Within PBEsol, the band of the wag of H bonded to B and Ge (mixed with the rock of BH2 bonded to two Ge; twist of BH2 bonded to two Ge; one mode per cell) at the reacting site after the step B2H6(g) → BH3* + BH3(g) (at the two atoms of one dimer (bare Ge and bare Ge)) on otherwise H-covered Si(001)-2×1, with its top layer of Ge (lateral cell size 2.4 nm²) (remark: the product may have lower forms) is found to have a harmonic wavenumber of 373 cm-1. Within HSE06+D3(BJ)//r²SCAN+rVV10, a 4-atom Cu cluster on α-cristobalite SiO2(101) with 2.4 OSiMe3 and 2.4 OH per nm² (unreacted with the surface) (remark: the same calculation in r2SCAN+rVV10 missed its lab check; may include a change of the surface itself; an atom lies within the surface; the flat form isn't level) is found to have an energy of the heaped or upright form less the flat-lying form of -0.32 eV. Within harmonic transition-state theory on rev-vdW-DF2, the reaction Ti(C2H5)CpCl2* + H* → TiCpCl2* + C2H6* on Al-terminated Al3Ti(110) (remark: this method missed its lab check on barriers; the barrier may be far too high, as the path may not begin at the reactant's lowest pose; the path may not begin at the reactant's pose) is found to have a log10 of the backward rate constant in s⁻¹ (300 °C, per site at unit coverages) of -6.8. A surface Ru atom (bonded to O and 9 Ru, and to C of the adsorbate; 1.0 Å below the adsorbate-free surface's top heavy atom; one of 2 alike) beside the adsorbed product of the step ZnEt2 → ZnEt* + Et* on Ru(0001), with a quarter layer of O in hcp hollows (2×2) (coverage 0.99 per nm²) was studied in RPBE ΔSCF on r²SCAN+rVV10 geometries (remark: its lab check passed, but had no case like this; the product may have lower forms), where its core-level Ru 3d5/2 binding energy (from the Fermi level, calibrated to one measured line) equals 280.18 eV and its core-level Ru 3d5/2 binding-energy shift (relative to the substrate's own line) equals 0.19 eV.